Simulation summary

* AlH(CH3)Cl adsorbed on Al/Ru-terminated RuAl(110): rev-vdW-DF2 adsorbate Al–Cl bond length 2.26 angstrom, adsorbate Al–H bond length 1.92 angstrom